Simulation summary

LDA gives a Li dopant on a Pt site in a sheet of PtTeSe4 (12.5% Li doping) a WF of 5.5 eV.
GGA-PBEsol gives the (110) surface of Y3ScAl4 (P4/mmm) (9.9 Å film) a WF of 3.3 eV.
HSE predicts that the (11-20) surface of In5As2Sb3 (R-3m) (6.1 Å film) has a WF of 4.2 eV.
BLYP predicts that a (100)-oriented film of Fe10Si (ca. 10 Å thick) has a WF of 3.8 eV.
HSEsol predicts that the (100) AuBa2 surface (I4/mcm, no. 140) (11.8 Å slab) has a WF of 2.3 eV.
HSE gives the (101) RhLaBa2 surface (P4/nmm, no. 129) (12.0 Å slab) (remark: doubtful) a WF of 2.4 eV.
r2SCAN+rVV10 predicts that the (001) Al5Fe surface (Pmma, no. 51) (13.9 Å slab) has a WF of 4.4 eV.
GGA-PBEsol predicts that the (010) surface of Sr3Al2Ge2 (Immm) (12.0 Å film) has a WF of 3.4 eV.
r²SCAN predicts that the (10-11) Mn3Ge surface (P6_3/mmc, no. 194) (12.0 Å slab) (remark: doubtful) has a WF of 3.9 eV.
r²SCAN gives the (010) Au2NiLa2 surface (C2/m, no. 12) (8.0 Å slab) a WF of 3.2 eV.
HSE predicts that the (010) surface of In3Se4 (C2/m) (9.9 Å film) has a WF of 4.6 eV.
BEEF-vdW gives the (010) Sn5In surface (Cmmm, no. 65) (14.4 Å slab) (remark: doubtful) a WF of 4.3 eV.
r2SCAN+SOC gives the (11-20) Y5P4Sb surface (R-3m, no. 166) (8.0 Å slab) a WF of 3.8 eV.
WC predicts that a (010)-oriented film of AlZn2Au2 (about 14 Å thick, orientation given in the ordered crystal's axes, with palladium in place of the outermost gold) (remark: doubtful: the cells may differ in a second way, such as a distortion that only some of them made, so their differences needn't come from the stated change) has a WF of 4.4 eV.
WC gives the (10-10) Al6RuSi2 surface (P-62m, no. 189) (11.7 Å slab) a WF of 3.6 eV.
MGGAC gives the (100) surface of LaPdZn2Si (Imm2) (8.5 Å film) a WF of 3.4 eV.